DFT results

The band of the Si-O stretch of OH bonded to La and Si (2 modes per cell) at the reacting site before the step La-O-H* + Hf(NMe2)4 → La-O-Hf(NMe2)3* + HNMe2 (earlier: LaCp3 binds at O-H and loses Cp as CpH, then H2O replaces the grafted group's Cp with OH, releasing CpH (twice)) on α-cristobalite SiO2(101) with a single-silanol density of 4.9 nm⁻² (1.6 nm² per periodic cell) was studied in rev-vdW-DF2 (remark: such values missed their lab check in r2SCAN+rVV10; other bonds also changed, which the equation doesn't show), where its intensity-weighted mean harmonic frequency equals 915 1/cm.
The Si-Si pair (Si_Hf–Si_Hf) in o-hafnium oxide (Pca2_1) (charge +1, spin 1/2, about C1 symmetry, nucleus: O with 1 Si at 1.81 Å and 2 Hf at 2.32 to 2.65 Å, with the most spin) was studied in HSE06 (remark: a lower, rearranged state exists; the electron may be partly the host's own), where its ¹⁷O HFC principal value A_ii (lowest in magnitude) equals 63.9 MHz, its intermediate-magnitude principal value of the ¹⁷O hyperfine tensor equals 64.0 MHz, its ¹⁷O principal hyperfine coupling constant (largest in magnitude) equals -280 MHz and its core spin-polarisation contribution to A_iso(¹⁷O) equals 98.9 MHz.
Within PBEsol on HSE06 geometries, Be on Ga's site next to Cl on O's site in β-Ga2O3 (C2/m) (charge +1, spin 1/2, on the Ga site with 4 O at a mean 1.84 Å and the O site with 3 Ga at a mean 1.91 Å, about C1 symmetry, nucleus: Ga with 6 O at 1.91 to 2.10 Å, 2.1 Å from the atom with the most spin) (remark: the sign means little, as η is near 1) is found to have a nuclear quadrupole coupling constant (NQCC) of gallium-69 of 10.9 MHz.
the reaction H2* + Br* → HBr* + H* on Sc/Si-terminated ScSi(010) (axes c < a < b) was studied in rev-vdW-DF2 (remark: this method missed its lab check; probably too high; no saddle, and the path may rise further), where its activation energy along the proposed path, from separately adsorbed reactants equals 2.14 eV.